First-principles data

The recoil ejection of Cl from the surface of (2×1)-reconstructed Si(100) surface with one H per dimer atom, of which 1.7 per nm² are then replaced with Cl (outermost Cl atom with 1 Cl-Si bond to the surface, 5.013 eV recoil along the outward surface normal, 1.18 nm² cell, 0 K, single trajectory) was studied in r²SCAN molecular dynamics, where its E$_{kin}$,⊥ of the Cl atom at 10.18 fs equals 4.09 eV, its E$_{kin}$,⊥ of the Cl atom at 22.52 fs equals 2.77 eV, its E$_{kin}$,⊥ of the Cl atom at 35.72 fs equals 1.81 eV, its E$_{kin}$,⊥ of the Cl atom at 55.52 fs equals 1.01 eV and its E$_{kin}$,⊥ of the Cl atom at 77.52 fs equals 0.68 eV.
an extra K atom in hydrogenated amorphous carbon (a-C:H) with 36% H (charge +1, Fermi level at mid-gap, mean over cells' lowest sites) was studied in r2SCAN (remark: not checked against measurements; the glass is a bond-switching model; the glass settled further in some cells), where its incorporation energy with respect to bulk K equals -0.40 eV and its solution energy relative to a free potassium atom equals -1.25 eV.